{"formula": "cobalt metal", "sg": "Fm-3m", "case": "kink in the close-packed A ledge with a square microfacet on the (111) surface plane, from the unreconstructed (659) vicinal surface, kink spacing 8.6 Å, terrace width 8.1 Å", "xc": "LDA on rescaled PBEsol geometries", "remark": "the same calculation in r2SCAN+rVV10 missed its lab check", "formation energy per kink [meV]": 185, "average thermal kink spacing estimated at 25 °C for non-interacting kinks [nm]": 170, "average thermal kink spacing estimated at 200 °C for non-interacting kinks [nm]": 12, "average thermal kink spacing estimated at 400 °C for non-interacting kinks [nm]": 3.2}